Simulation summary

Q: What does LAK on r²SCAN geometries give for an O atom (neighbours Zn at 1.93 Å (which has 4 O), In at 2.02 Å (4 O), In at 2.19 Å (5 O); 3.36 Å from the defect) at an O vacancy (charge +1; the missing O was bonded to 2 In and 1 Ga; nearest metals Ga at 1.8 Å, In at 2.1 Å, Zn at 3.3 Å, In at 3.5 Å and In at 3.7 Å) in low-density amorphous InGaZnO₄ (4.75 g/cm³) (remark: not checked against measurements; a learned potential made the glass; this form is never the stable one in HSE06)?
A: The isotropic ¹⁷O hyperfine coupling is -28.5 MHz, the principal ¹⁷O hyperfine value (smallest in size) is -16.8 MHz, the principal ¹⁷O hyperfine value (middle in size) is -17.3 MHz and the principal ¹⁷O hyperfine value (largest in size) is -51.5 MHz.